Computed values

Task: estimate the DFT-r2SCAN result for an H atom (neighbours In at 1.83 Å (which has 5 O), In at 1.91 Å (5 O); nearest O at 2.45 and 2.56 Å) at interstitial H (charge -1; as H on metal; nearest metals In at 1.8 Å, In at 1.9 Å, Zn at 2.7 Å, Zn at 3.0 Å and In at 3.2 Å) in amorphous In-Ga-Zn oxide (In:Ga:Zn = 2:1:1) (remark: such values missed their lab check, which had only other elements; a learned potential made the glass; usually not the lowest form at this charge).
Answer: ²H QCC (C_Q) 0.056 MHz and EFG asymmetry parameter η 0.40

Task: estimate the HSE06 on r2SCAN geometries result for an H atom (neighbours In at 1.87 Å (which has 4 O), In at 1.90 Å (5 O); nearest O at 2.32 and 2.37 Å) at an O vacancy with one H 3.6 Å away (charge -1; as H on metal; the missing O was bonded to 3 In and 1 Ga; the metals nearest to the vacant site are Zn at 1.5 Å, Ga at 1.6 Å, In at 2.5 Å, Zn at 2.8 Å and Zn at 3.5 Å) in amorphous In-Ga-Zn oxide (In:Ga:Zn = 3:1:2) (remark: such values missed their lab check, which had only other elements; a learned potential made the glass; it may ionize in a larger cell; metals trap two of the electrons, and in HSE06 such forms are almost never as stable as charge +1).
Answer: ²H QCC (C_Q) 0.051 MHz and EFG asymmetry parameter η 0.45

Task: estimate the LAK on r2SCAN geometries result for an H atom (neighbours Ga at 1.67 Å (which has 3 O), Ga at 1.73 Å (3 O); nearest O at 2.73 and 2.80 Å) at an O vacancy holding two H (charge +2; as one H on metal and a hydroxyl; the missing O was bonded to 3 Ga; nearest metals Ga at 1.8 Å, Ga at 1.8 Å, Ga at 2.5 Å, Ga at 3.3 Å and Ga at 3.4 Å) in amorphous Ga-Zn oxide (Ga:Zn = 5:1) (remark: such values missed their lab check, which had only other elements; a learned potential made the glass).
Answer: ²H QCC (C_Q) 0.080 MHz and EFG asymmetry parameter η 0.24

Task: estimate the LAK on r2SCAN geometries result for an H atom (of a hydroxyl; nearest O at 0.992 and 1.67 Å; its O has Ga at 1.88 Å (which has 4 O), In at 2.23 Å (6 O)) at interstitial H (charge +1; as a hydroxyl; nearest metals Ga at 2.5 Å, Ga at 2.5 Å, In at 2.8 Å, In at 2.8 Å and Ga at 3.2 Å) in amorphous InGaZnO4 (remark: such values missed their lab check, which had only other elements; a learned potential made the glass; includes a lasting rearrangement of the glass).
Answer: ²H QCC (C_Q) 0.206 MHz and EFG asymmetry parameter η 0.09

Task: estimate the HSE06 on r2SCAN geometries result for an H atom (neighbours In at 1.93 Å (which has 5 O), In at 2.22 Å (5 O), In at 2.23 Å (5 O); nearest O at 2.61 and 2.66 Å) at an O vacancy holding one H (charge +1; as H on metal; the missing O was bonded to 3 In and 1 Ga; nearest metals In at 2.1 Å, In at 2.3 Å, In at 2.3 Å, Ga at 2.4 Å and Ga at 3.7 Å) in amorphous In-Ga-Zn oxide (In:Ga:Zn = 3:2:1) (remark: such values missed their lab check, which had only other elements; a learned potential made the glass).
Answer: ²H QCC (C_Q) 0.021 MHz and EFG asymmetry parameter η 0.48

Task: estimate the DFT-r2SCAN result for an H atom (neighbours Ga at 1.64 Å (which has 4 O), In at 2.09 Å (5 O); nearest O at 2.48 and 2.54 Å) at an O vacancy with one H 3.3 Å away (charge -1; as H on metal; the missing O was bonded to 1 In and 2 Ga; the metals nearest to the vacant site are In at 1.5 Å, Ga at 1.7 Å, Ga at 2.7 Å, Ga at 3.5 Å and In at 3.7 Å) in amorphous InGaO_x (In/Ga = 1/1) (remark: such values missed their lab check, which had only other elements; a learned potential made the glass; metals trap two of the electrons, and in HSE06 such forms are almost never as stable as charge +1).
Answer: ²H QCC (C_Q) 0.068 MHz and EFG asymmetry parameter η 0.16

Task: estimate the DFT-r2SCAN result for an H atom (of a hydroxyl; nearest O at 0.982 and 1.99 Å; its O has Zn at 2.09 Å (which has 3 O), In at 2.33 Å (6 O), In at 2.35 Å (6 O)) at interstitial H (charge -1; as a hydroxyl; nearest metals Zn at 2.4 Å, Zn at 2.6 Å, In at 2.7 Å, In at 2.8 Å and In at 2.8 Å) in amorphous InZnO_x (In/Zn = 2/1) (remark: such values missed their lab check, which had only other elements; a learned potential made the glass; it may ionize in a larger cell; metals trap two of the electrons, and in HSE06 such forms are almost never as stable as charge +1).
Answer: ²H QCC (C_Q) 0.244 MHz and EFG asymmetry parameter η 0.03

Task: estimate the LAK on r2SCAN geometries result for an H atom (of a hydroxyl; nearest O at 0.989 and 1.81 Å; its O has In at 2.22 Å (which has 6 O), In at 2.23 Å (6 O), In at 2.27 Å (6 O)) at interstitial H (charge -1; as a hydroxyl; nearest metals In at 2.6 Å, In at 2.7 Å, In at 2.7 Å, In at 2.8 Å and In at 2.9 Å) in amorphous In-Ga-Zn oxide (In:Ga:Zn = 2:3:1) (remark: such values missed their lab check, which had only other elements; a learned potential made the glass; it may ionize in a larger cell; metals trap two of the electrons, and in HSE06 such forms are almost never as stable as charge +1; includes a lasting rearrangement of the glass).
Answer: ²H QCC (C_Q) 0.219 MHz and EFG asymmetry parameter η 0.04

Q: What does LAK on r2SCAN geometries give for an H atom (neighbours In at 1.85 Å (which has 5 O), In at 2.03 Å (5 O); nearest O at 2.44 and 2.55 Å) at interstitial H (charge -1; as H on metal; nearest metals In at 1.8 Å, In at 2.0 Å, Ga at 3.2 Å, Zn at 3.3 Å and Ga at 3.5 Å) in amorphous In-Ga-Zn-O (In:Ga:Zn = 3:1:1) (remark: such values missed their lab check, which had only other elements; a learned potential made the glass; usually not the lowest form at this charge)?
A: The ²H QCC (C_Q) is 0.044 MHz and the EFG asymmetry parameter η is 0.55.

Q: What does DFT-r2SCAN give for an H atom (of a hydroxyl; nearest O at 0.981 and 1.97 Å; its O has Zn at 1.96 Å (which has 4 O), Zn at 2.01 Å (4 O), In at 2.28 Å (6 O)) at interstitial H (charge +1; as a hydroxyl; nearest metals Zn at 2.5 Å, Zn at 2.5 Å, Ga at 2.5 Å, In at 2.7 Å and In at 3.2 Å) in amorphous In-Ga-Zn-O (In:Ga:Zn = 2:1:2) (remark: such values missed their lab check, which had only other elements; a learned potential made the glass)?
A: The ²H QCC (C_Q) is 0.245 MHz and the EFG asymmetry parameter η is 0.02.

Q: What does LAK on r2SCAN geometries give for an H atom (of a hydroxyl; nearest O at 0.981 and 1.80 Å; its O has In at 2.09 Å (which has 5 O), In at 2.12 Å (6 O)) at an O vacancy holding two H (charge +2; as one H on metal and a hydroxyl; the missing O was bonded to 2 In and 2 Ga; nearest metals Ga at 1.9 Å, In at 2.2 Å, In at 2.3 Å, Ga at 3.3 Å and Ga at 3.5 Å) in amorphous InGaO_x (In/Ga = 2/1) (remark: such values missed their lab check, which had only other elements; a learned potential made the glass)?
A: The ²H QCC (C_Q) is 0.241 MHz and the EFG asymmetry parameter η is 0.07.

Q: What does HSE06 on r2SCAN geometries give for an H atom (neighbours Zn at 1.66 Å (which has 3 O), Zn at 1.78 Å (4 O), Zn at 1.86 Å (4 O); nearest O at 2.61 and 2.64 Å) at interstitial H (charge -1; as H on metal; nearest metals Zn at 1.7 Å, Zn at 1.8 Å, Zn at 1.9 Å, Ga at 3.5 Å and In at 3.5 Å) in amorphous In-Ga-Zn oxide (In:Ga:Zn = 2:1:3) (remark: such values missed their lab check, which had only other elements; a learned potential made the glass; usually not the lowest form at this charge; includes a lasting rearrangement of the glass)?
A: The ²H QCC (C_Q) is -0.050 MHz and the EFG asymmetry parameter η is 0.83.

Q: What does LAK on r2SCAN geometries give for an H atom (neighbours Zn at 1.64 Å (which has 3 O), Zn at 1.71 Å (2 O); nearest O at 2.62 and 2.63 Å) at an O vacancy with one H 2.1 Å away (charge -1; as H on metal; the missing O was bonded to 1 In, 1 Ga and 1 Zn; the metals nearest to the vacant site are Zn at 1.5 Å, Ga at 1.6 Å, In at 2.4 Å, Ga at 3.1 Å and Zn at 3.3 Å) in amorphous In-Ga-Zn-O (In:Ga:Zn = 1:3:2) (remark: such values missed their lab check, which had only other elements; a learned potential made the glass; the structure isn't a minimum in HSE06; metals trap two of the electrons, and in HSE06 such forms are almost never as stable as charge +1)?
A: The ²H QCC (C_Q) is 0.090 MHz and the EFG asymmetry parameter η is 0.07.

Task: estimate the HSE06 on r2SCAN geometries result for an H atom (neighbours Zn at 1.56 Å (which has 3 O); nearest O at 2.68 and 2.76 Å) at interstitial H (charge -1; as H on metal; nearest metals Zn at 1.6 Å, Ga at 2.6 Å, Zn at 2.7 Å, Zn at 3.0 Å and Ga at 3.0 Å) in amorphous GaZnO_x (Ga/Zn = 1/5) (remark: such values missed their lab check, which had only other elements; a learned potential made the glass; usually not the lowest form at this charge; includes a lasting rearrangement of the glass).
Answer: ²H QCC (C_Q) 0.066 MHz and EFG asymmetry parameter η 0.07

Q: What does DFT-r2SCAN give for an H atom (neighbours In at 1.84 Å (which has 4 O), In at 2.18 Å (5 O); nearest O at 2.68 and 2.69 Å) at an O vacancy with one H 2.5 Å away (charge -1; as H on metal; the missing O was bonded to 3 In; the metals nearest to the vacant site are In at 1.7 Å, In at 2.0 Å, In at 2.5 Å, In at 3.3 Å and In at 4.0 Å) in amorphous In2O3 (remark: such values missed their lab check, which had only other elements; a learned potential made the glass; it may ionize in a larger cell; metals trap two of the electrons, and in HSE06 such forms are almost never as stable as charge +1)?
A: The ²H QCC (C_Q) is 0.037 MHz and the EFG asymmetry parameter η is 0.48.

Task: estimate the LAK on r2SCAN geometries result for an H atom (neighbours Ga at 1.63 Å (which has 4 O), Ga at 1.78 Å (4 O); nearest O at 2.38 and 2.41 Å) at interstitial H (charge -1; as H on metal; nearest metals Ga at 1.6 Å, Ga at 1.8 Å, Ga at 2.8 Å, Ga at 2.9 Å and Ga at 3.0 Å) in amorphous Ga2O3 (remark: such values missed their lab check, which had only other elements; a learned potential made the glass; usually not the lowest form at this charge).
Answer: ²H QCC (C_Q) 0.072 MHz and EFG asymmetry parameter η 0.36

Task: estimate the DFT-r2SCAN result for an H atom (of a hydroxyl; nearest O at 0.969 and 2.70 Å; its O has Zn at 1.97 Å (which has 4 O), Zn at 2.07 Å (4 O), In at 2.27 Å (5 O)) at interstitial H (charge +1; as a hydroxyl; nearest metals Zn at 2.4 Å, Zn at 2.5 Å, Zn at 2.7 Å, In at 2.8 Å and Zn at 3.0 Å) in amorphous In-Zn oxide (In:Zn = 1:3) (remark: such values missed their lab check, which had only other elements; a learned potential made the glass).
Answer: ²H QCC (C_Q) 0.296 MHz and EFG asymmetry parameter η 0.03

Q: What does DFT-r2SCAN give for an H atom (of a hydroxyl; nearest O at 1.000 and 1.71 Å; its O has Zn at 1.96 Å (which has 4 O), Zn at 2.18 Å (5 O), In at 2.28 Å (6 O)) at interstitial H (charge -1; as a hydroxyl; nearest metals Zn at 2.5 Å, Zn at 2.7 Å, In at 2.8 Å, Zn at 2.8 Å and In at 3.1 Å) in amorphous InZnO_x (In/Zn = 1/2) (remark: such values missed their lab check, which had only other elements; a learned potential made the glass; it may ionize in a larger cell; metals trap two of the electrons, and in HSE06 such forms are almost never as stable as charge +1; includes a lasting rearrangement of the glass)?
A: The ²H QCC (C_Q) is 0.194 MHz and the EFG asymmetry parameter η is 0.03.

Q: What does DFT-r2SCAN give for an H atom (neighbours Zn at 1.61 Å (which has 3 O), Zn at 1.80 Å (4 O); nearest O at 2.60 and 2.74 Å) at an O vacancy with one H 2.5 Å away (charge -1; as H on metal; the missing O was bonded to 1 Ga and 2 Zn; the metals nearest to the vacant site are Zn at 1.3 Å, Ga at 1.7 Å, Ga at 2.8 Å, Zn at 2.9 Å and Zn at 3.4 Å) in amorphous In-Ga-Zn-O (In:Ga:Zn = 1:3:6) (remark: such values missed their lab check, which had only other elements; a learned potential made the glass; metals trap two of the electrons, and in HSE06 such forms are almost never as stable as charge +1)?
A: The ²H QCC (C_Q) is 0.050 MHz and the EFG asymmetry parameter η is 0.71.

Task: estimate the HSE06 on r2SCAN geometries result for an H atom (neighbours Ga at 1.71 Å (which has 3 O), Ga at 1.71 Å (3 O); nearest O at 2.81 and 2.81 Å) at an O vacancy holding two H (charge +2; as one H on metal and a hydroxyl; the missing O was bonded to 3 Ga; nearest metals Ga at 1.9 Å, Ga at 1.9 Å, Ga at 3.1 Å, Ga at 3.8 Å and Ga at 3.9 Å) in amorphous In-Ga oxide (In:Ga = 1:5) (remark: such values missed their lab check, which had only other elements; a learned potential made the glass).
Answer: ²H QCC (C_Q) 0.075 MHz and EFG asymmetry parameter η 0.34

Q: What does DFT-r2SCAN give for an H atom (neighbours Ga at 1.63 Å (which has 3 O), Zn at 1.76 Å (4 O); nearest O at 2.52 and 2.69 Å) at interstitial H (charge -1; as H on metal; nearest metals Ga at 1.6 Å, Zn at 1.8 Å, Ga at 3.0 Å, Ga at 3.1 Å and Ga at 3.2 Å) in amorphous GaZnO_x (Ga/Zn = 2/1) (remark: such values missed their lab check, which had only other elements; a learned potential made the glass; usually not the lowest form at this charge; includes a lasting rearrangement of the glass)?
A: The ²H QCC (C_Q) is 0.088 MHz and the EFG asymmetry parameter η is 0.05.

Task: estimate the DFT-r2SCAN result for an H atom (of a hydroxyl; nearest O at 0.968 and 2.08 Å; its O has Zn at 2.11 Å (which has 5 O), In at 2.15 Å (5 O)) at interstitial H (charge -1; as a hydroxyl; nearest metals In at 2.7 Å, Zn at 2.7 Å, Ga at 2.8 Å, Zn at 2.8 Å and Zn at 3.3 Å) in amorphous In-Ga-Zn-O (In:Ga:Zn = 5:1:6) (remark: such values missed their lab check, which had only other elements; a learned potential made the glass; it may ionize in a larger cell; metals trap two of the electrons, and in HSE06 such forms are almost never as stable as charge +1).
Answer: ²H QCC (C_Q) 0.287 MHz and EFG asymmetry parameter η 0.02

Task: estimate the HSE06 on r2SCAN geometries result for an H atom (of a hydroxyl; nearest O at 0.970 and 2.86 Å; its O has In at 2.17 Å (which has 5 O), In at 2.30 Å (5 O), In at 2.36 Å (5 O)) at two interstitial H from a split H2 (charge 0; as one H on metal and a hydroxyl; the metals nearest to either H are In at 1.8 Å, Zn at 2.3 Å, Zn at 2.4 Å, In at 2.8 Å and In at 2.8 Å) in amorphous InZnO_x (In/Zn = 5/1) (remark: such values missed their lab check, which had only other elements; a learned potential made the glass).
Answer: ²H QCC (C_Q) 0.291 MHz and EFG asymmetry parameter η 0.00

Task: estimate the HSE06 on r2SCAN geometries result for an H atom (neighbours Ga at 1.61 Å (which has 4 O), Ga at 1.84 Å (4 O); nearest O at 2.28 and 2.45 Å) at an O vacancy holding two H (charge 0; as two H on metals; the missing O was bonded to 3 Ga; nearest metals Ga at 1.9 Å, Ga at 2.3 Å, Ga at 2.7 Å, Ga at 3.0 Å and Ga at 3.3 Å) in amorphous InGaO_x (In/Ga = 1/2) (remark: such values missed their lab check, which had only other elements; a learned potential made the glass; includes a lasting rearrangement of the glass).
Answer: ²H QCC (C_Q) 0.082 MHz and EFG asymmetry parameter η 0.30